1. Q³ α-cristobalite SiO2(101) surface (4.9 SiOH nm⁻²), band of the O-H stretch of OH bonded to La (one mode per cell) at the reacting site before the step La-O-H* + HfCl4 → La-O-HfCl3* + HCl (earlier: LaCp3 binds at O-H and loses Cp as CpH, then H2O replaces the grafted group's Cp with OH, releasing CpH (twice)), 1.6 nm² cell: rev-vdW-DF2 (remark: other bonds also changed, which the equation doesn't show) average bond length for the stretching mode 0.967 angstrom